First-principles data

Formula  Space group  Functional  Result
VCuZn6  P4/mmm  DFT (PBEsol)  C33 145.1 GPa; C44 72.13 GPa; isotropic Poisson ratio (VRH) 0.331; longitudinal wave velocity of the polycrystalline aggregate 4.840 km/s; transverse sound velocity v_t of the polycrystalline aggregate 2.433 km/s; θ_D from elastic constants 343.6 K
TiMo3C2P2  P3m1, trigonal  DFT (PBEsol)  C33 368.8 GPa; C44 161.8 GPa; isotropic Poisson ratio (VRH) 0.299; longitudinal wave velocity of the polycrystalline aggregate 7.358 km/s; transverse sound velocity v_t of the polycrystalline aggregate 3.938 km/s; θ_D from elastic constants 567.6 K
Sc2AuCuGe2  P3m1  DFT (PBEsol)  C33 172.7 GPa; C44 71.11 GPa; free-carrier plasma energy averaged over all directions 1.613 eV; ω_p (basal plane) 1.830 eV; direction-averaged resistivity scaling figure of merit (ρ_0λ) 74.88 10⁻¹⁶ Ω m²; ρλ perpendicular to the c-axis 61.76 10⁻¹⁶ Ω m²
Rb3YCl6  R-3, rhombohedral  HISS  C33 17.62 GPa; C44 5.64 GPa; isotropic Poisson ratio (VRH) 0.326; longitudinal wave velocity of the polycrystalline aggregate 2.900 km/s; transverse sound velocity v_t of the polycrystalline aggregate 1.473 km/s; θ_D from elastic constants 149.1 K
YNbO4  I41/amd, tetragonal  DFT (PBEsol)  C33 269.1 GPa; C44 30.59 GPa; highest Γ-point phonon frequency of the simulation cell 898.4 cm^-1; isotropic Poisson ratio (VRH) 0.358; longitudinal wave velocity of the polycrystalline aggregate 6.370 km/s; transverse sound velocity v_t of the polycrystalline aggregate 2.999 km/s
HfNi4  I4/m, tetragonal  HSE06 hybrid DFT  C33 231.7 GPa; C44 82.89 GPa; isotropic Poisson ratio (VRH) 0.382; longitudinal wave velocity of the polycrystalline aggregate 4.756 km/s; transverse sound velocity v_t of the polycrystalline aggregate 2.079 km/s; θ_D from elastic constants 302.6 K
MgAgCl3  R-3  DFT-LDA  C33 55.62 GPa; C44 5.21 GPa; isotropic Poisson ratio (VRH) 0.413; longitudinal wave velocity of the polycrystalline aggregate 4.080 km/s; transverse sound velocity v_t of the polycrystalline aggregate 1.571 km/s; θ_D from elastic constants 193.8 K
La2Zn3NiAl2  P3m1, trigonal  DFT (PBEsol)  C33 77.85 GPa; C44 35.30 GPa; isotropic Poisson ratio (VRH) 0.307; longitudinal wave velocity of the polycrystalline aggregate 4.391 km/s; transverse sound velocity v_t of the polycrystalline aggregate 2.317 km/s; θ_D from elastic constants 283.9 K
Tl3ClBr2  P-3m1, trigonal  PBEsol+SOC  C33 25.79 GPa; C44 14.79 GPa; isotropic Poisson ratio (VRH) 0.350; longitudinal wave velocity of the polycrystalline aggregate 2.194 km/s; transverse sound velocity v_t of the polycrystalline aggregate 1.053 km/s; θ_D from elastic constants 109.1 K
SrPt2In2  I4/mmm, tetragonal  DFT (PBEsol)  C33 144.7 GPa; C44 24.22 GPa; free-carrier plasma energy averaged over all directions 5.851 eV; ω_p (basal plane) 5.996 eV; intraband plasma frequency ω_p (E ∥ c) 5.549 eV; direction-averaged resistivity scaling figure of merit (ρ_0λ) 11.53 10⁻¹⁶ Ω m²
Ta8Ag  I4/mmm, tetragonal  DFT (PBEsol)  C33 271.0 GPa; C44 86.85 GPa; isotropic Poisson ratio (VRH) 0.354; longitudinal wave velocity of the polycrystalline aggregate 4.198 km/s; transverse sound velocity v_t of the polycrystalline aggregate 1.993 km/s; θ_D from elastic constants 256.8 K
SrMgAu2  P4/mmm, tetragonal  DFT (PBEsol)  C33 118.8 GPa; C44 25.55 GPa; free-carrier plasma energy averaged over all directions 6.372 eV; ω_p (basal plane) 6.490 eV; intraband plasma frequency ω_p (E ∥ c) 6.128 eV; direction-averaged resistivity scaling figure of merit (ρ_0λ) 11.01 10⁻¹⁶ Ω m²
Hf2SnPtTe8  P3m1, trigonal  rVV10  C33 42.37 GPa; C44 10.01 GPa; isotropic Poisson ratio (VRH) 0.305
MgNi2Ga  P63/mmc, hexagonal  DFT (PBEsol)  C33 126.5 GPa; C44 44.52 GPa; isotropic Poisson ratio (VRH) 0.285; longitudinal wave velocity of the polycrystalline aggregate 5.186 km/s; transverse sound velocity v_t of the polycrystalline aggregate 2.842 km/s; θ_D from elastic constants 394.7 K
Ca2SCl2  P-3m1  rVV10  C33 30.76 GPa; C44 12.85 GPa; isotropic Poisson ratio (VRH) 0.264
Pb5Sb2OTe  P4/mmm  N12  C33 106.4 GPa; C44 9.66 GPa; isotropic Poisson ratio (VRH) 0.313; longitudinal wave velocity of the polycrystalline aggregate 2.891 km/s; transverse sound velocity v_t of the polycrystalline aggregate 1.510 km/s; θ_D from elastic constants 162.4 K
YInN2  P3m1, trigonal  DFT (PBEsol)  C33 104.2 GPa; C44 44.66 GPa; isotropic Poisson ratio (VRH) 0.359; longitudinal wave velocity of the polycrystalline aggregate 5.239 km/s; transverse sound velocity v_t of the polycrystalline aggregate 2.454 km/s; θ_D from elastic constants 322.9 K
Sc2NbB6  P6/mmm, hexagonal  r2SCAN meta-GGA  C33 421.7 GPa; C44 240.9 GPa; isotropic Poisson ratio (VRH) 0.117; longitudinal wave velocity of the polycrystalline aggregate 10.74 km/s; transverse sound velocity v_t of the polycrystalline aggregate 7.072 km/s; θ_D from elastic constants 1083 K
YNiSi  P4/nmm, tetragonal  DFT (PBEsol)  C33 158.2 GPa; C44 54.06 GPa; free-carrier plasma energy averaged over all directions 3.358 eV; ω_p (basal plane) 3.542 eV; intraband plasma frequency ω_p (E ∥ c) 2.954 eV; direction-averaged resistivity scaling figure of merit (ρ_0λ) 12.58 10⁻¹⁶ Ω m²
V2Pt3Zn  P4/mmm, tetragonal  DFT (PBEsol)  C33 354.6 GPa; C44 125.9 GPa; free-carrier plasma energy averaged over all directions 5.083 eV; ω_p (basal plane) 5.237 eV; intraband plasma frequency ω_p (E ∥ c) 4.761 eV; direction-averaged resistivity scaling figure of merit (ρ_0λ) 9.759 10⁻¹⁶ Ω m²
Sn4C5  I4/m, tetragonal  DFT (PBEsol)  C33 189.6 GPa; C44 31.71 GPa; isotropic Poisson ratio (VRH) 0.323; longitudinal wave velocity of the polycrystalline aggregate 5.049 km/s; transverse sound velocity v_t of the polycrystalline aggregate 2.583 km/s; θ_D from elastic constants 354.9 K
WNb3Se4Te4  P3m1, trigonal  rVV10  C33 52.64 GPa; C44 10.10 GPa; isotropic Poisson ratio (VRH) 0.325
PtZn3  P63/mmc  DFT (PBEsol)  C33 221.6 GPa; C44 44.74 GPa; isotropic Poisson ratio (VRH) 0.359; longitudinal wave velocity of the polycrystalline aggregate 4.227 km/s; transverse sound velocity v_t of the polycrystalline aggregate 1.979 km/s; θ_D from elastic constants 276.6 K
LaFClI  R3m, rhombohedral  rVV10  C33 28.64 GPa; C44 7.67 GPa; isotropic Poisson ratio (VRH) 0.293
LaIrGe2Sn  I4mm, tetragonal  rev-vdW-DF2  C33 140.4 GPa; C44 22.53 GPa; isotropic Poisson ratio (VRH) 0.340; longitudinal wave velocity of the polycrystalline aggregate 3.931 km/s; transverse sound velocity v_t of the polycrystalline aggregate 1.935 km/s; θ_D from elastic constants 228.9 K
CdSn4Te5  I4, tetragonal  DFT (PBEsol)  C33 122.0 GPa; C44 13.90 GPa; isotropic Poisson ratio (VRH) 0.285; longitudinal wave velocity of the polycrystalline aggregate 3.451 km/s; transverse sound velocity v_t of the polycrystalline aggregate 1.893 km/s; θ_D from elastic constants 201.7 K
HfNbW2N4  P3m1  DFT (PBEsol)  C33 566.5 GPa; C44 89.32 GPa; isotropic Poisson ratio (VRH) 0.324; longitudinal wave velocity of the polycrystalline aggregate 6.156 km/s; transverse sound velocity v_t of the polycrystalline aggregate 3.144 km/s; θ_D from elastic constants 479.8 K
Ni5GaAs  P4/mmm, tetragonal  DFT (PBEsol)  C33 272.7 GPa; C44 112.6 GPa; isotropic Poisson ratio (VRH) 0.309; longitudinal wave velocity of the polycrystalline aggregate 5.922 km/s; transverse sound velocity v_t of the polycrystalline aggregate 3.114 km/s; θ_D from elastic constants 455.5 K
Sr2NiCu  R3m, rhombohedral  DFT (PBEsol)  C33 33.83 GPa; C44 5.46 GPa; free-carrier plasma energy averaged over all directions 3.851 eV; ω_p (basal plane) 3.891 eV; direction-averaged resistivity scaling figure of merit (ρ_0λ) 15.72 10⁻¹⁶ Ω m²; ρλ perpendicular to the c-axis 14.57 10⁻¹⁶ Ω m²
BaBiAsO6  P312, trigonal  BEEF-vdW  C33 98.32 GPa; C44 30.36 GPa; isotropic Poisson ratio (VRH) 0.304; longitudinal wave velocity of the polycrystalline aggregate 4.673 km/s; transverse sound velocity v_t of the polycrystalline aggregate 2.482 km/s; θ_D from elastic constants 326.2 K
YRu6P4  P-6m2  DFT (PBEsol)  C33 372.2 GPa; C44 114.5 GPa; isotropic Poisson ratio (VRH) 0.301; longitudinal wave velocity of the polycrystalline aggregate 6.790 km/s; transverse sound velocity v_t of the polycrystalline aggregate 3.624 km/s; θ_D from elastic constants 503.6 K
WMo2Pt  P42/mmc, tetragonal  DFT (PBEsol)  C33 565.5 GPa; C44 61.80 GPa; isotropic Poisson ratio (VRH) 0.346; longitudinal wave velocity of the polycrystalline aggregate 5.322 km/s; transverse sound velocity v_t of the polycrystalline aggregate 2.582 km/s; θ_D from elastic constants 347.8 K